{"compound": "TlHgCl3 (thallium mercury chloride)", "space_group": "Pnma", "system": "(100)-oriented surface, 9.1 Å film", "method": "r2SCAN", "valence band maximum below the vacuum level [eV]": 7.0}
{"compound": "RbAuTe (rubidium gold telluride)", "space_group": "P6_3/mmc", "system": "(11-20)-oriented surface, 9.4 Å film", "method": "HSE06", "valence band maximum below the vacuum level [eV]": 4.7}
{"compound": "Cd1 H1 K2 Sb1", "space_group": "P2_1/m", "system": "(100)-oriented surface, 14.1 Å film", "method": "vdW-DF2", "valence band maximum below the vacuum level [eV]": 2.7}
{"compound": "Ca2MgO3", "space_group": "Immm", "system": "(010) surface, 11.6 Å film", "method": "MS-PBEl", "valence band maximum below the vacuum level [eV]": 4.2}
{"compound": "ordered PbS0.5Te0.5", "space_group": "C2/m", "system": "(001)-oriented surface, 7.2 Å film", "method": "LDA", "valence band maximum below the vacuum level [eV]": 4.3}
{"compound": "MgCuAs (magnesium copper arsenide)", "space_group": "P3m1", "system": "(11-20)-oriented surface, 8.2 Å film", "method": "r²SCAN+D3(BJ)-ATM", "valence band maximum below the vacuum level [eV]": 4.5}
{"compound": "YAlN2", "space_group": "Pna21", "system": "(010) surface, 14.0 Å film", "method": "LDA", "valence band maximum below the vacuum level [eV]": 4.3}
{"compound": "MoSTe", "space_group": "Pmmn", "system": "sheet, 1 layer", "method": "sX-LDA", "valence band maximum below the vacuum level [eV]": 5.5}